Calculated properties

ZrO2 in the tetragonal P42/nmc structure with Al replacing 6.25% of the cations, charge-balanced by vacancies on 1.56% of the O sites, clamped to the polar phase's (111) plane at -1% biaxial strain, in its own lowest orientation, one quasi-random Zr30Al2O63 cell by r2SCAN+rVV10 → mean Born effective charge of Al 3.26 e, mean Born effective charge of Zr 5.35 e, mean Born effective charge of O -2.65 e
wurtzite AlN with In on 8.33% of the cation sites and Y on 8.33% of the cation sites, stress-free, one quasi-random Al40In4Y4N48 cell by r2SCAN+rVV10 → mean Born effective charge of Al (perpendicular to c) 2.57 e, mean Born effective charge of Al (along c) 2.69 e, mean Born effective charge of In (perpendicular to c) 2.68 e, mean Born effective charge of In (along c) 2.90 e, mean Born effective charge of Y (perpendicular to c) 3.18 e, mean Born effective charge of Y (along c) 3.40 e
wurtzite Al0.75Sc0.25N carrying Be on the cation sublattice at 8.33% site occupancy and O on the anion sublattice at 8.33% site occupancy, stress-free, one quasi-random Al32Sc12Be4N44O4 cell by r2SCAN+rVV10 → mean Born effective charge of Al (perpendicular to c) 2.60 e, mean Born effective charge of Al (along c) 2.73 e, mean Born effective charge of Be (perpendicular to c) 1.74 e, mean Born effective charge of Be (along c) 1.92 e, mean Born effective charge of Sc (perpendicular to c) 2.98 e, mean Born effective charge of Sc (along c) 3.29 e
wurtzite AlN with Li on 4.17% of the cation sites and P on 4.17% of the cation sites, stress-free, one quasi-random Al44Li2P2N48 cell by r2SCAN+rVV10 → mean Born effective charge of Al (perpendicular to c) 2.55 e, mean Born effective charge of Al (along c) 2.70 e, mean Born effective charge of Li (perpendicular to c) 0.89 e, mean Born effective charge of Li (along c) 0.97 e, mean Born effective charge of P (perpendicular to c) 3.39 e, mean Born effective charge of P (along c) 3.49 e
(Zn, Ti)-codoped w-AlN with Zn on 16.7% and Ti on 16.7% of cation sites, (0001) film at +2% biaxial strain, one quasi-random Al32Zn8Ti8N48 cell by r2SCAN+rVV10 → mean Born effective charge of Al (perpendicular to c) 2.68 e, mean Born effective charge of Al (along c) 2.84 e, mean Born effective charge of Zn (perpendicular to c) 1.89 e, mean Born effective charge of Zn (along c) 2.04 e, mean Born effective charge of Ti (perpendicular to c) 3.49 e, mean Born effective charge of Ti (along c) 3.94 e
wurtzite AlN with Ga on 4.17% of the cation sites and La on 4.17% of the cation sites, stress-free, one quasi-random Al44Ga2La2N48 cell by r2SCAN+rVV10 → mean Born effective charge of Al (perpendicular to c) 2.56 e, mean Born effective charge of Al (along c) 2.71 e, mean Born effective charge of Ga (perpendicular to c) 2.59 e, mean Born effective charge of Ga (along c) 2.57 e, mean Born effective charge of La (perpendicular to c) 3.76 e, mean Born effective charge of La (along c) 3.85 e
(Zn, Hf)-codoped w-AlN with Zn on 16.7% and Hf on 16.7% of cation sites, (0001) film at +2% biaxial strain, one quasi-random Al32Zn8Hf8N48 cell by r2SCAN+rVV10 → mean Born effective charge of Al (perpendicular to c) 2.64 e, mean Born effective charge of Al (along c) 2.80 e, mean Born effective charge of Zn (perpendicular to c) 1.88 e, mean Born effective charge of Zn (along c) 1.99 e, mean Born effective charge of Hf (perpendicular to c) 3.60 e, mean Born effective charge of Hf (along c) 4.27 e
(In, Gd)-codoped w-AlN with In on 16.7% and Gd on 16.7% of cation sites, stress-free, one quasi-random Al32In8Gd8N48 cell by r2SCAN+rVV10 → mean Born effective charge of Al (perpendicular to c) 2.61 e, mean Born effective charge of Al (along c) 2.73 e, mean Born effective charge of In (perpendicular to c) 2.70 e, mean Born effective charge of In (along c) 2.93 e, mean Born effective charge of Gd (perpendicular to c) 3.18 e, mean Born effective charge of Gd (along c) 3.32 e
wurtzite AlN with Zn on 16.7% of the cation sites and Si on 16.7% of the cation sites, stress-free, one quasi-random Al32Zn8Si8N48 cell by r2SCAN+rVV10 → mean Born effective charge of Al (perpendicular to c) 2.59 e, mean Born effective charge of Al (along c) 2.73 e, mean Born effective charge of Zn (perpendicular to c) 1.79 e, mean Born effective charge of Zn (along c) 1.91 e, mean Born effective charge of Si (perpendicular to c) 3.13 e, mean Born effective charge of Si (along c) 3.21 e
wurtzite Al0.67Sc0.33N with Y on 8.33% of the cation sites, (0001) film at -2% biaxial strain, one quasi-random Al28Sc16Y4N48 cell by r2SCAN+rVV10 → mean Born effective charge of Al (perpendicular to c) 2.65 e, mean Born effective charge of Al (along c) 2.72 e, mean Born effective charge of Sc (perpendicular to c) 3.04 e, mean Born effective charge of Sc (along c) 3.22 e, mean Born effective charge of Y (perpendicular to c) 3.25 e, mean Born effective charge of Y (along c) 3.35 e
wurtzite AlN with As on 4.17% of the anion sites, stress-free, Al48N46As2 cell by r2SCAN+rVV10 → mean Born effective charge of Al (perpendicular to c) 2.55 e, mean Born effective charge of Al (along c) 2.72 e, mean Born effective charge of N (perpendicular to c) -2.59 e, mean Born effective charge of N (along c) -2.74 e, mean Born effective charge of As (perpendicular to c) -1.45 e, mean Born effective charge of As (along c) -2.28 e
monoclinic (P21/c) ZrO2 with Al on 6.25% and Gd on 6.25% of cation sites and compensating vacancies on 3.12% of O sites, stress-free, one quasi-random Zr28Al2Gd2O62 cell by r2SCAN+rVV10 → mean Born effective charge of Al 3.35 e, mean Born effective charge of Zr 5.21 e, mean Born effective charge of Gd 3.97 e, mean Born effective charge of O -2.59 e